Computed values

AlGaP2 (R3m, no. 160) / LDA / elastic Debye temperature: 485.9 K
BGaAlP3 (Imm2, no. 44) / MACE-MPA-0 (machine-learned potential) / elastic Debye temperature: 468.4 K
TlAlPAs (R3m) / PBEsol+D3 / elastic Debye temperature: 265.7 K
VTaTi2Si4 (Pmmm, no. 47) / PBEsol / elastic Debye temperature: 461.8 K